With r2SCAN, we obtain for FeNi<sub>4</sub>Pt in C2/m, No. 12 a cell volume per atom of 12 Å3/atom. With r2SCAN, we obtain for CaGaLaPt in Amm2, No. 38 a Ca 3d partial density of states at the Fermi level per eV per Ca atom of 0.42, a La 5d partial density of states at the Fermi level per eV per La atom of 0.86, a La 4f partial density of states at the Fermi level per eV per La atom of 0.12, a Pt 5d partial density of states at the Fermi level per eV per Pt atom of 0.20, a Ga 4s partial density of states at the Fermi level per eV per Ga atom of 0.024 and a Ga 4p partial density of states at the Fermi level per eV per Ga atom of 0.94. Calculations on LaMg<sub>4</sub>Ru in Pmma, No. 51 with r2SCAN yield a bulk modulus B of 45 GPa. With r²SCAN+rVV10, we obtain for the 155Gd Mössbauer spectrum of KGdThTe6 in Amm2 a gadolinium isomer shift δ<sub>IS</sub> (rel. to source in SmPd<sub>3</sub> matrix) of 0.64 mm/s, a quadrupole coupling eQV_zz at the Gd site of 0.72 mm/s, a Gd-site V<sub>zz</sub> of 1.63 ×10²¹ V/m² and a quadrupole asymmetry parameter for gadolinium of 0.62. Calculations on MoSiTa in P-62m, No. 189 with r2SCAN yield a C11 of 417 GPa, a C12 of 166 GPa, a C13 of 169 GPa, a C33 of 360 GPa and a C44 of 155 GPa. With r²SCAN+rVV10, we obtain for Ba<sub>6</sub>S<sub>2</sub>Se<sub>3</sub>Te in C2/m, No. 12 a C11 of 88.7 GPa, a C12 of 14.8 GPa, a C13 of 17.0 GPa, a C22 of 70.1 GPa, a C23 of 36.6 GPa and a C33 of 67.3 GPa. With r2SCAN, we obtain for ScNi6Sn6 in P6/mmm a cell volume per atom of 16 Å3/atom. Calculations on Ba2CePuO6 in P21/c with r2SCAN yield a calculated smallest direct gap of 0.92 eV and a calculated E<sub>gap</sub> with SO coupling of 0.76 eV. With r2SCAN, we obtain for La<sub>3</sub>O<sub>8</sub>PuRb<sub>3</sub> in R-3m, No. 166 a size of the spin moment per plutonium atom with spin-orbit interaction included of 3.37 Bohr magnetons and a total spin mag. moment incl. SO coupling of 3.83 μB per formula unit. With r2SCAN, we obtain for B<sub>3</sub>Ni<sub>6</sub>Pt in P2<sub>1</sub>/m, No. 11 a (ρλ)_max (worst transport axis) of 17.3 ×10⁻¹⁶ Ω m². With r2SCAN, we obtain for TaVC2 in R-3m an unscreened Drude plasma energy of 4.55 eV, a lowest plasmon frequency of 11.62 eV, a plasmonic quality factor −ε<sub>1</sub>/ε<sub>2</sub> at 633 nm of 0.03, a solar absorptance α<sub>s</sub> (opaque) of 42 %, a fraction of daylight transmitted by a 10-nm-thick film of 31 % and an average interband ε₂ between 800 and 2500 nm of 47. With r2SCAN, we obtain for SrScZn17 in R3m a NN Zn–Zn separation of 2.54 Å, a minimum Sc–Zn interatomic distance of 2.97 Å and a minimum Sr–Zn interatomic distance of 3.17 Å. With r2SCAN, we obtain for HO<sub>5</sub>PSi in C2/c, No. 15 a calculated smallest direct gap of 6.82 eV. With r2SCAN, we obtain for cubic barium calcium tungstate a barium 5p occupation number per atom of 5.9, a normalized first moment of the occupied Ba 5p projected density of states about the VBM of -10.82 eV, a tungsten 5d occupation number per atom of 3.1, a normalized first moment of the occupied W 5d projected density of states about the VBM of -3.86 eV, an oxygen 2p occupation number per atom of 5.1 and a normalized first moment of the occupied O 2p projected density of states about the VBM of -1.82 eV. Calculations on LiPu<sub>2</sub>S<sub>6</sub>Tl<sub>3</sub> in C2/m, No. 12 with r²SCAN+rVV10 yield an average Bader charge of Li of 0.91 e, an average Bader charge of Tl of 0.60 e, an average Bader charge of Pu of 1.94 e and an average Bader charge of S of -1.10 e. Calculations on BaPtSn<sub>2</sub>Zn in P4/nmm, No. 129 with r2SCAN yield a Ba-site V<sub>zz</sub> of 6.59 ×10²¹ V/m², a quadrupole asymmetry parameter for barium of 0.00, an abs(C<sub>Q</sub>) for Ba of 37.6 MHz, a max. NQR freq. (Ba) of 18.8 MHz, a Zn-site V<sub>zz</sub> of -3.26 ×10²¹ V/m² and a quadrupole asymmetry parameter for zinc of 0.00. With r²SCAN+rVV10, we obtain for BaCl<sub>3</sub>H in P2<sub>1</sub>/c, No. 14 an E<sub>f</sub> of -2.0 eV atom⁻¹. Calculations on NiScZn<sub>4</sub> in C2/m, No. 12 with r2SCAN yield an ε″ (interband, 0.5 eV) of 97, an ε″ (interband, 0.75 eV) of 58, an ε″ (interband, 1 eV) of 43, an ε″ (interband, 1.25 eV) of 32, an ε″ (interband, 1.5 eV) of 24 and an ε″ (interband, 2 eV) of 18. Calculations on In<sub>4</sub>Pd<sub>2</sub>Zn in R-3m, No. 166 with r2SCAN yield an abs(C<sub>Q</sub>) for Zn of 23.2 MHz and a max. NQR freq. (Zn) of 6.97 MHz. With r2SCAN, we obtain for As<sub>4</sub>Ni<sub>3</sub>PdTi<sub>2</sub>Zr in Pm, No. 6 a plasma energy ħω_p of 1.22 eV, a Fermi-surface rms average of v<sub>F</sub> of 2.32 ×10⁵ m/s, a figure of merit ρ<sub>0λ</sub> of 82.8 ×10⁻¹⁶ Ω m², a smallest principal plasma frequency of 1.06 eV, a plasma frequency along the direction where it is highest of 1.39 eV and a ρλ along the most favorable axis of 64.5 ×10⁻¹⁶ Ω m². Calculations on GaPt<sub>3</sub> in I4/mcm, No. 140 with r2SCAN yield an ε″ (interband, 3 eV) of 15 and an ε″ (interband, 5 eV) of 7.5. With r2SCAN, we obtain for H<sub>2</sub>MgO<sub>8</sub>Se<sub>2</sub> in P2<sub>1</sub>/c, No. 14 a shear modulus of elasticity of 22.9 GPa, a Young modulus of 56.1 GPa, a Poisson's ratio of 0.23, a mass density of 3.24 g/cc, a K of 29.6 GPa and a universal elastic anisotropy index of 0.83. Calculations on F<sub>6</sub>KSbTl<sub>2</sub> in P2<sub>1</sub>/c, No. 14 with r2SCAN yield an antimony 5s occupation number per atom of 1.8, a normalized first moment of the occupied Sb 5s projected density of states about the VBM of -5.74 eV, an antimony 5p occupation number per atom of 1.0, a normalized first moment of the occupied Sb 5p projected density of states about the VBM of -5.28 eV, a fluorine 2p occupation number per atom of 5.6 and a normalized first moment of the occupied F 2p projected density of states about the VBM of -3.90 eV. Calculations on K3PtHS2O6Cl2 in Cmc21 with r2SCAN yield a ∂E<sub>g</sub>/∂p of -19.7 meV/GPa, a calculated slope of E<sub>g</sub> versus the natural logarithm of volume of 0.38 eV, a calculated rate of change of the minimum vertical gap with the natural logarithm of volume of 0.34 eV and a K of 19.2 GPa. Calculations on Cu(HSeO<sub>3</sub>)<sub>2</sub>·2H<sub>2</sub>O in P2<sub>1</sub>/c, No. 14 with r²SCAN+U+rVV10 yield an average atomic basin volume of copper from Bader analysis of 9.7 Å³, an average atomic basin volume of hydrogen from Bader analysis of 1.7 Å³, an average atomic basin volume of selenium from Bader analysis of 13.8 Å³ and an average atomic basin volume of oxygen from Bader analysis of 15.3 Å³. Calculations on B<sub>6</sub>Co<sub>12</sub>Tm in R-3m, No. 166 with r2SCAN yield a cell volume per atom of 10 Å3/atom. With r²SCAN+rVV10, we obtain for KUS3 in Pm-3m a magnetization M of 0.0 μB per atom. Calculations on Cl<sub>6</sub>CsTcTl in P-31c, No. 163 with r²SCAN+rVV10 yield a magnetization M of 0.0 μB per atom. With r2SCAN, we obtain for In<sub>7</sub>MgSr<sub>2</sub> in P-4m2, No. 115 a C<sub>abs</sub>/V of a small sphere in water (400–700 nm) of 11 μm²/μm³ and a C<sub>abs</sub>/V of a small sphere in water (700–1350 nm) of 4.8 μm²/μm³. Calculations on AsCl<sub>6</sub>Cs<sub>2</sub>K in Fm-3m, No. 225 with r²SCAN+rVV10 shifted to the HSE06 gap yield a static refractive index n(0) of 1.83, an optical permittivity ε<sub>opt</sub> of 3.35, a refractive index at 589 nm of 1.88, a ν<sub>d</sub> of 21, an absorption threshold for vertical transitions at α = 1 μm⁻¹ of 4.32 eV and a calculated absorption edge offset above E<sub>g</sub> of 0.00 eV. With r2SCAN, we obtain for VFeAs2 in Pmn21 a (ρλ)_max (worst transport axis) of 76.5 ×10⁻¹⁶ Ω m² and a spin polarisation of the current of -20 %. Calculations on Ba<sub>4</sub>MnSb<sub>4</sub> in P4<sub>2</sub>/nmc, No. 137 with r²SCAN+rVV10 yield an average Bader charge of Ba of 1.31 e, an average Bader charge of Mn of 0.52 e and an average Bader charge of Sb of -1.44 e.